| Compound | Method | Remark | Result |
|---|---|---|---|
| AlF3(01-12)/Li2ZrF6(10-10) stack | r2SCAN+rVV10 | - | work of separation W_sep 0.95 J m⁻²; shortest interfacial contact distance 1.82 Å; interface dipole potential step ΔV 2.03 eV |
| NbO(100)/Rb2O(100) stack | r2SCAN+rVV10 | this method failed a lab check: work of separation | work of separation W_sep 0.31 J m⁻² |
| CuAl2(101)/cubic La2O3(110) stack | r2SCAN+rVV10 | this method failed a lab check: work of separation | work of separation W_sep 1.50 J m⁻² |
| Cr(110) on a rock salt-type LiCl(001) substrate | r2SCAN+rVV10 | this method failed a lab check: a work of adhesion's change between two substrates | work of separation W_sep 0.52 J m⁻²; effective work of adhesion min(W_sep, 2γ_metal) 0.52 J m⁻²; θ_c 147 degrees |
| NaTmS2(10-14)/ThNiSn(110) stack | r2SCAN+rVV10 | - | work of separation W_sep 0.88 J m⁻²; shortest interfacial contact distance 2.91 Å; interface dipole potential step ΔV -0.32 eV |
| VN(100)/CuPN2(101) stack | r2SCAN+rVV10 | this method failed a lab check: work of separation | work of separation W_sep 1.80 J m⁻² |
| ScAs(100)/Ta2Ni(101) stack | r2SCAN+rVV10 | - | work of separation W_sep 2.65 J m⁻²; shortest interfacial contact distance 2.50 Å; contact potential difference V_CPD -0.10 eV |
| Pm-3m RbAu(110) on C2/m As2Te3(201) | r2SCAN+rVV10 | - | work of separation W_sep 0.47 J m⁻²; shortest interfacial contact distance 2.69 Å; interface dipole potential step ΔV -1.57 eV |
| Os(0001) on an anti-CdI2-type Ta2C(01−12) substrate | r2SCAN+rVV10 | - | work of separation W_sep 4.33 J m⁻²; effective work of adhesion min(W_sep, 2γ_metal) 4.33 J m⁻²; θ_c 79 degrees; equilibrium interfacial distance d_0 2.02 Å |
| P63/mmc Ti3Al(0001) on F-43m NiMnSb(100) | r2SCAN+rVV10 | - | work of separation W_sep 3.86 J m⁻²; shortest interfacial contact distance 2.21 Å; contact potential difference V_CPD 0.47 eV |
| Pm(0001)/AlF3(0001) stack | r2SCAN+rVV10 | this method failed a lab check: work of separation | work of separation W_sep 1.70 J m⁻² |
| Fm-3m TiC(100) on Fm-3m LiBr(100) | r2SCAN+rVV10 | this method failed a lab check: work of separation | work of separation W_sep 0.33 J m⁻² |
| PdSb2(100)/SrPo(100) stack | r2SCAN+rVV10 | this method failed a lab check: work of separation | work of separation W_sep 0.63 J m⁻² |
| PtSb(10-10)/Hf(0001) stack | r2SCAN+rVV10 | - | work of separation W_sep 3.29 J m⁻²; shortest interfacial contact distance 2.65 Å; contact potential difference V_CPD 0.03 eV |
| HfRu(100)/SrSb2O6(10-12) stack | r2SCAN+rVV10 | this method failed a lab check: work of separation | work of separation W_sep 4.56 J m⁻² |
| MoSe2(0001)/Y2SiO5(20-1) stack | r2SCAN+rVV10 | - | work of separation W_sep 0.38 J m⁻²; shortest interfacial contact distance 2.75 Å; interface dipole potential step ΔV -0.14 eV |
| BaTe3(001)/InGaN2(100) [wurtzite (11-20)] stack | r2SCAN+rVV10 | - | work of separation W_sep 0.90 J m⁻²; shortest interfacial contact distance 2.12 Å; interface dipole potential step ΔV 0.81 eV |
| KGa3(110)/MgB4(100) stack | r2SCAN+rVV10 | - | work of separation W_sep 1.17 J m⁻²; shortest interfacial contact distance 2.22 Å |
| YZn(110)/CdZnTe2(112) [zincblende (110)] stack | r2SCAN+rVV10 | this method failed a lab check: work of separation | work of separation W_sep 1.55 J m⁻² |
| rhombohedral MoS2(0001)/rhombohedral Ga2O3(0001) stack | r2SCAN+rVV10 | - | work of separation W_sep 0.44 J m⁻²; shortest interfacial contact distance 2.80 Å; interface dipole potential step ΔV -0.48 eV |
| Im-3m Fe(110) on Pnma MoO3(100) | r2SCAN+rVV10 | this method failed a lab check: work of separation | work of separation W_sep 2.04 J m⁻² |
| Pm-3n W(100) on Fm-3m PbSe(100) | r2SCAN+rVV10 | this method failed a lab check: work of separation | work of separation W_sep 2.18 J m⁻² |
| V2AlC(0001)/Ta3AlC2(0001) stack | r2SCAN+rVV10 | - | work of separation W_sep 5.40 J m⁻²; shortest interfacial contact distance 2.57 Å; contact potential difference V_CPD -0.27 eV |
| ScAuSn(100)/rhombohedral CuAlO2(01-12) stack | r2SCAN+rVV10 | - | work of separation W_sep 1.11 J m⁻²; shortest interfacial contact distance 2.05 Å; interface dipole potential step ΔV 0.29 eV |
| LuPd(110)/Dy2O2Te(103) stack | r2SCAN+rVV10 | this method failed a lab check: work of separation | work of separation W_sep 1.35 J m⁻² |
| Hf(10-11)/As2Se3(010) stack | r2SCAN+rVV10 | this method failed a lab check: work of separation | work of separation W_sep 3.22 J m⁻² |
| YMg(111)/monoclinic MoO2(010) stack | r2SCAN+rVV10 | - | work of separation W_sep 4.11 J m⁻²; shortest interfacial contact distance 2.07 Å; contact potential difference V_CPD -3.22 eV |
| Cmc21 MoP2(111) on R32 Ni3S2(10-11) | r2SCAN+rVV10 | - | work of separation W_sep 1.58 J m⁻²; shortest interfacial contact distance 2.11 Å; contact potential difference V_CPD 0.16 eV |
| Ba2TiSi2O8(110)/AlGaN2(010) [wurtzite (10-10)] stack | r2SCAN+rVV10 | - | work of separation W_sep 1.32 J m⁻²; shortest interfacial contact distance 1.87 Å; interface dipole potential step ΔV 0.20 eV |
| Cu3Au(111) on a C40-type TaSi2(0001) substrate | r2SCAN+rVV10 | - | work of separation W_sep 3.31 J m⁻²; effective work of adhesion min(W_sep, 2γ_metal) 3.26 J m⁻²; θ_c 0 degrees; equilibrium interfacial distance d_0 1.98 Å |
| Cu3Au(111) on a SiC(10−10) (4H type) substrate | r2SCAN+rVV10 | this method failed its lab check | work of separation W_sep 2.53 J m⁻²; effective work of adhesion min(W_sep, 2γ_metal) 2.53 J m⁻²; θ_c 56 degrees |
| Hf3Ge(100)/CaMoO4(001) stack | r2SCAN+rVV10 | this method failed a lab check: work of separation | work of separation W_sep 2.73 J m⁻² |